Simulation summary

ZrTiSiN [R3m, #160] | PET-OMat-S (machine-learned potential) | formation enthalpy -1.09 eV atom⁻¹
TiAl3 [Pmm2] | PET-OMat-S (machine-learned potential) | formation enthalpy -0.24 eV atom⁻¹; vs experiment: TiAl3 (I4/mmm): formation enthalpy -146.44 kJ/mol (298 K)
Hf2ZrNbO8 [P-42m] | AM05 (remark: doubtful: it includes the strain energy of another functional's geometry) | formation enthalpy -3.24 eV atom⁻¹
RuCo4Si10 [R-3m, #166] | LDA (remark: doubtful: it includes the strain energy of another functional's geometry) | formation enthalpy -0.53 eV atom⁻¹